crystal, symmetry, method, bulk modulus [GPa]
PrCd₃ intermetallic, Fm3̄m, r2SCAN, 62